{"compound": "gaseous YCl2(SH)", "method": "PBE0-D3(BJ)", "r(Y-Cl) between the central atom and the ligand [angstrom]": 2.436, "r(Y-S) between the central atom and the ligand [angstrom]": 2.533, "IAO charge on the central Y [e]": 1.26, "net atomic charge of the central yttrium atom by Bader partitioning [e]": 2.11}
{"compound": "gaseous YCl3(NCMe)⁻", "system": "doublet, anion of: (acetonitrile)trichloroyttrium", "method": "ωB97X-D3(BJ)", "centre-to-ligand Y–Cl distance [angstrom]": 2.513, "distance between the yttrium and nitrogen atoms [angstrom]": 2.198, "smallest chlorine–yttrium–chlorine angle [deg]": 109, "widest angle at yttrium between two Y–Cl bonds [deg]": 111, "smallest Cl–Y–N bond angle [deg]": 108, "widest Cl–Y–N angle [deg]": 110}
{"compound": "gaseous YCl2(SMe)⁺", "system": "doublet, cation of: dichloro(methanethiolato)yttrium", "method": "ωB97X-D3(BJ)", "centre-to-ligand Y–Cl distance [angstrom]": 2.372, "distance between the yttrium and sulfur atoms [angstrom]": 2.739, "bond angle ∠(Cl–Y–Cl) [deg]": 115, "smallest Cl–Y–S bond angle [deg]": 94, "widest Cl–Y–S angle [deg]": 96}
{"compound": "intermediate in the gas-phase exchange of ligands between YCl3 and AlH3 to give YHCl2 and AlH2Cl", "system": "singlet, with both the reactant and the product bonds", "method": "ωB97X-D3(BJ)", "Y-Cl bond length (bond that breaks during the reaction) [angstrom]": 2.58, "MBO(Y–Cl) for the bond broken during the reaction": 0.59, "Al-H bond length (bond that breaks during the reaction) [angstrom]": 1.69, "MBO(Al–H) for the bond broken during the reaction": 0.51, "d(Y–H) for the bond formed by the reaction [angstrom]": 2.12, "Y-H MBO (bond formed on reaction)": 0.43}